At the HSE06 on r2SCAN geometries level, Be on Si's site at the Si core of the basal 90° Shockley partial in hexagonal SiC (space group P63mc, No. 186) (4H polytype, Burgers vector 1/3⟨1-100⟩, line along ⟨11-20⟩, glide plane (0001), core structure: glide set, with the double-period reconstruction, one defect per 12.3 Å of line) (remark: not checked against measurements) shows a charge transition level ε(0/-1) in the bulk, relative to the VBM of 0.26 eV and a charge transition level ε(-1/-2) in the bulk, relative to the VBM of 1.12 eV.
According to HSE06 on r2SCAN geometries, Fe on In's site at the In core of the 90° Shockley partial in cubic InP (space group F-43m, No. 216) (Burgers vector 1/6⟨112⟩, line along ⟨110⟩, glide plane (111), core structure: glide set, with the double-period reconstruction, one defect per 16.7 Å of line) (remark: not checked against measurements; includes the potential of a charged line, which depends on the cell) has an ε(+1/-1) − E_VBM,bulk at the core of 1.24 eV.